Cu2TlS2(101) [#139], 7.1 Å film | PBEsol | average nearest-neighbor distance 2.406 Å | extent of the slab's atomic coordinates along the surface normal 6.233 Å | minimum interatomic distance 2.178 Å
HfMoCN(11-20) [#156], 8.9 Å film | PBEsol | average nearest-neighbor distance 2.103 Å | extent of the slab's atomic coordinates along the surface normal 7.598 Å | minimum interatomic distance 1.982 Å
lithium chloride, (110) slab, about 7 Å thick, with Na for the outermost Li | PBEsol | average nearest-neighbor distance 2.543 Å | vertical height h between the lowest and highest atoms 5.762 Å | minimum distance d_min from a substitution site to any atom in the rest of the slab 2.537 Å
TaNbC2(10-10) [#166], 5.5 Å film | PBE | average nearest-neighbor distance 2.051 Å | extent of the slab's atomic coordinates along the surface normal 4.329 Å | minimum interatomic distance 2.016 Å
Bi2TeSe(11-20) [#166], 4.7 Å film | PBEsol | average nearest-neighbor distance 2.744 Å | extent of the slab's atomic coordinates along the surface normal 3.954 Å | minimum interatomic distance 2.680 Å
aluminium arsenide, (110) slab, about 8 Å thick, with N for the outermost As | PBEsol | average nearest-neighbor distance 2.061 Å | vertical height h between the lowest and highest atoms 4.575 Å | minimum distance d_min from a substitution site to any atom in the rest of the slab 1.855 Å
Li3Cl2I(110) [#139], 13.7 Å film | PBEsol | average nearest-neighbor distance 2.522 Å | extent of the slab's atomic coordinates along the surface normal 11.87 Å | minimum interatomic distance 2.392 Å
BaSrO2 [R-3m], (11-20) surface, 9.6 Å film | PBE | average nearest-neighbor distance 2.512 Å | extent of the slab's atomic coordinates along the surface normal 7.651 Å | minimum interatomic distance 2.457 Å